Calculated properties

According to r2SCAN, oxygen vacancy (V_O) in amorphous tin zinc oxide with Sn:Zn = 2:1 (remark: a learned potential made the glass; probably too shallow; leaves out levels buried in the valence band; some of its traps are shallow in r2SCAN, and may ionise in a larger cell) has a standard deviation among sites of the filled Kohn-Sham defect level, charge state 0 of 0.35 eV. According to r2SCAN, an H-occupied O vacancy in amorphous In-Sc oxide with In:Sc = 5:1 (remark: a learned potential made the glass; not checked against measurements; leaves out levels buried in the valence band; some of its traps are shallow in r2SCAN, and may ionise in a larger cell) has a standard deviation among sites of the filled Kohn-Sham defect level, charge state -1 of 0.31 eV. At the HSE06 (relaxed in HSE06) level, an O vacancy in amorphous In-Ga-Sn oxide (In:Ga:Sn = 4:1:1) (remark: a learned potential made the glass; probably too shallow; leaves out levels buried in the valence band; some of its traps are shallow in r2SCAN, and may ionise in a larger cell) shows a standard deviation among sites of the filled Kohn-Sham defect level, charge state 0 of 0.33 eV. According to HISS, H_i defect in amorphous Ga-Sn-Zn oxide, cation ratio Ga:Sn:Zn = 1:2:4 (remark: a learned potential made the glass; not checked against measurements; leaves out levels buried in the valence band) has a site standard deviation of the occupied KS defect level for hydroxyl plus two trapped electrons at charge -1 of 0.29 eV. At the DD-PBE0 level, H_i defect in amorphous In-Sn oxide, cation ratio In:Sn = 1:1 (remark: a learned potential made the glass; not checked against measurements; leaves out levels buried in the valence band; some of its traps are shallow in r2SCAN, and may ionise in a larger cell) shows a site standard deviation of the occupied KS defect level for hydroxyl plus two trapped electrons at charge -1 of 0.33 eV.